DFT results

monoclinic hafnia (P21/c), pair made of a niobium dopant on a hafnium site and a sulfur dopant on an oxygen site (Nb_Hf–S_O), charge 0, spin 1/2, on the O site with 3 Hf at a mean 2.08 Å, about C1 symmetry, nucleus: Hf with 7 O at 2.04 to 2.23 Å, 3.49 Å from the atom with the most spin
functional: DD-PBE0 on HSE06 geometries
remark: hardly checked against measurements for such a metal; the isotropic part lacks core polarization
isotropic hyperfine coupling constant of ¹⁷⁷Hf: 12.3 MHz
dipolar ¹⁷⁷Hf hyperfine coupling constant T (A∥ = a_iso + 2T): 0.44 MHz